First-principles data

## CaMg5Se6 in C2/m, (100)-plane biaxial strain: -0.8%
r2SCAN results
hole effective mass (harmonic mean over directions): 0.423 m_e
strain energy: 1.220 meV atom⁻¹
direction-averaged in-plane stress σip (positive for tension): -1.118 GPa

## fcc Ar in Fm-3m
MS2 results
remark: doubtful
hole effective mass (harmonic mean over directions): 3.687 m_e